1. Hf(C5H5)2Cl2 crystal, molecular crystal, space group P-1, 4 formula units per primitive cell, hypothetical packing copied from the Zr analogue: rev-vdW-DF2 average Hf–Cl bond length 2.429 angstrom, average Hf–C bond length 2.495 angstrom, nearest Cl–H distance between neighboring molecules 2.62 angstrom, nearest C–C distance between neighbouring molecules 3.22 angstrom, nearest H–H distance between neighbouring molecules 2.13 angstrom
2. solid Hf(C5H5)(NMe2)2Cl, molecular crystal, space group P21/c, 4 formula units per primitive cell, hypothetical packing copied from the Ti analogue: rev-vdW-DF2 average Hf–Cl bond length 2.437 angstrom, average Hf–N bond length 2.021 angstrom, average Hf–C bond length 2.498 angstrom, nearest Cl–H distance between neighboring molecules 2.63 angstrom, nearest H–H distance between neighbouring molecules 2.11 angstrom, nearest C–H distance between neighboring molecules 2.71 angstrom